TaBiAs2O10 (space group Pm) | DFT-PBE | energy of formation -1.26 eV per atom
tetragonal Lu2RuFeSi2 (space group P-4m2, tetragonal) | DFT-PBEsol | energy of formation -0.77 eV per atom
orthorhombic NaCuInS3 (space group Imm2, orthorhombic) | DFT-PBE | energy of formation -0.37 eV per atom
trigonal InBAsSb (space group P3m1, trigonal) | PBE+D3 | energy of formation 0.21 eV per atom